Calculations on GeSb2S4 (R-3m, rhombohedral) with r2SCAN yield a near-Fermi-level density of states (DOS, window half-width ≈ 0.2 eV) of 0.351 states/eV per atom.
Calculations on TlAl2CAs (P4mm, tetragonal) (biaxial ε_∥ = +2%, (001) plane) with LDA (remark: doubtful: the average over energy may be far from the value at the Fermi level itself, and can even change the other way) yield a near-Fermi-level density of states (DOS, window half-width ≈ 0.2 eV) of 0.081 states/eV per atom.
Calculations on Hg3Bi2 (P-3m1, trigonal) with PBEsol yield a near-Fermi-level density of states (DOS, window half-width ≈ 0.2 eV) of 0.341 states/eV per atom.
Calculations on CuGaBTe4 (I-4, tetragonal) with PBE yield a near-Fermi-level density of states (DOS, window half-width ≈ 0.2 eV) of 0.395 states/eV per atom.
With r2SCAN, we obtain for YNi2Si2 (I4/mmm, tetragonal) (uniaxial [001] strain of +2%) a near-Fermi-level density of states (DOS, window half-width ≈ 0.2 eV) of 0.627 states/eV per atom.
Calculations on copper(III) oxide (Pn-3m, cubic) with PBEsol yield a near-Fermi-level density of states (DOS, window half-width ≈ 0.2 eV) of 0.842 states/eV per atom.
Experiment gives NbC (Fm-3m) a shear modulus of 188 GPa (B1, 300 K), a Young's modulus of 580 GPa, a C11 of 620 GPa (rock salt, single crystal) and a C12 of 200 GPa (rock salt, single crystal). Calculations on rocksalt niobium carbide (Fm-3m, cubic) with PBEsol yield a near-Fermi-level density of states (DOS, window half-width ≈ 0.2 eV) of 0.361 states/eV per atom, a Fermi-surface average of v_F of 8.204 10⁵ m/s, a G_H of 213.7 GPa, a Young's modulus (Voigt–Reuss–Hill average) of 524.9 GPa, a single-crystal elastic constant C11 of 719.0 GPa and a single-crystal elastic constant C12 of 123.5 GPa.
Calculations on TaW3Mo2 (Cm, monoclinic) (uniaxial [010] strain of -2%) with r2SCAN yield a near-Fermi-level density of states (DOS, window half-width ≈ 0.2 eV) of 0.378 states/eV per atom, an elastic strain energy of 7.252 meV per atom and a σ_uniaxial (tensile > 0) of -6.902 GPa.
Calculations on InAlO3 (Pm-3m, cubic) with revPBE+D3 yield a near-Fermi-level density of states (DOS, window half-width ≈ 0.2 eV) of 0.224 states/eV per atom.
With LDA, we obtain for MnFe2Pd3 (P2/m) a near-Fermi-level density of states (DOS, window half-width ≈ 0.2 eV) of 0.699 states/eV per atom, a spin polarization near the Fermi level of -54.86 % and a largest on-site spin moment of 3.567 μ_B.
With PBEsol, we obtain for FeCoNi (I4mm, tetragonal) a near-Fermi-level density of states (DOS, window half-width ≈ 0.2 eV) of 1.312 states/eV per atom, a Fermi-surface average of v_F of 1.791 10⁵ m/s, a spin polarization near the Fermi level of -76.71 % and a largest on-site spin moment of 2.728 μ_B.
Calculations on C2Si3 (Imm2, orthorhombic) with LDA yield a near-Fermi-level density of states (DOS, window half-width ≈ 0.2 eV) of 0.289 states/eV per atom.
Calculations on MoReS4 (P-6m2, hexagonal) with LDA yield a near-Fermi-level density of states (DOS, window half-width ≈ 0.2 eV) of 0.517 states/eV per atom.
Calculations on VW3 (Cmmm, orthorhombic) (biaxial ε_∥ = -1%, (001) plane) with r2SCAN yield a near-Fermi-level density of states (DOS, window half-width ≈ 0.2 eV) of 0.440 states/eV per atom.
Calculations on WMo (Ama2) with PBEsol (remark: doubtful) yield a near-Fermi-level density of states (DOS, window half-width ≈ 0.2 eV) of 0.427 states/eV per atom.
Calculations on MoFeCuZn (P4mm, tetragonal) with PBE yield a near-Fermi-level density of states (DOS, window half-width ≈ 0.2 eV) of 0.606 states/eV per atom, a Fermi-surface average of v_F of 3.488 10⁵ m/s, a spin polarization near the Fermi level of -36.00 % and a largest on-site spin moment of 2.460 μ_B.